low-density amorphous InGaZnO₄ (5.24 g/cm³), Zn atom (bonded to 4 O; to 5 O without the defect; 2.61 Å from the defect) at an O vacancy holding one H (charge -1; as H on metal; the missing O was bonded to 2 Ga and 1 Zn; nearest metals Ga at 2.0 Å, Ga at 2.2 Å, In at 2.6 Å, Zn at 2.6 Å and Ga at 3.3 Å) by r2SCAN meta-GGA (remark: such values missed their lab check; a learned potential made the glass; it may ionize in a larger cell; metals trap two of the electrons, and in HSE06 such forms are almost never as stable as charge +1) => QCC C_Q for Zn-67 19.4 MHz, asymmetry parameter η of the electric field gradient tensor 0.21